DFT results

compound & space group & functional & ΔHf [eV per atom] \\
\hline
BaSrICl3 & No. 160 & SevenNet-l3i5 (machine-learned potential) & -2.38 \\
NbPb2CGe2 & No. 119 & GAM & 1.18 \\
Sc6Sb2PS3 & C2/m & DFT-LDA & -1.69 \\
InGeGaTe3 & No. 107 & HSE & -0.19 \\